{"compound": "Mo", "space_group": "Im-3m", "system": "interstitial B paired with Ti substituting for Mo, supercell of 108 sites, pair distance 1.98 Å, 4 shared host neighbours, B with 5 neighbouring Mo", "method": "RPBE on rescaled r2SCAN geometries", "remark": "not checked against measurements; the interaction reaches far, so further shells and periodic images may matter", "E_bind (> 0 attractive, < 0 repulsive) [eV]": 0.025}
{"compound": "Al", "space_group": "Fm-3m", "system": "complex of substitutional Cu_Al with off-centre F_Al, supercell of 108 sites, pair distance 2.40 Å, ideal sites 2.82 Å apart, no shared host neighbours, F with 2 neighbouring Al", "method": "PBEsol on rescaled r2SCAN geometries", "remark": "the same calculation in r2SCAN missed its lab check on indium's pairs in Cu and Ag; may include binding to the vacancy beside F; may not be converged with the k-mesh", "E_bind (> 0 attractive, < 0 repulsive) [eV]": 0.053}